First-principles data

Task: estimate the r2SCAN meta-GGA result for the (110) surface plane of MgLaSi2 in I41/amd (thickness t = 6.0 Å).
Answer: surface formation energy 1.1 J/m^2

Task: estimate the r²SCAN+rVV10 result for the (101) surface plane of BaY2O2 in I4/mmm (thickness t = 7.7 Å).
Answer: surface formation energy 0.8 J/m^2

Task: estimate the r2SCAN meta-GGA result for the (11-20) surface of Mn4AlC2As in P-6m2 (5.8 Å film) (remark: doubtful).
Answer: surface formation energy 1.6 J/m^2

Task: estimate the DFT-LDA result for the (100) surface of La4GeSb in P21/m (12.2 Å film) (remark: doubtful: it includes the strain energy of another functional's geometry).
Answer: surface formation energy 1.1 J/m^2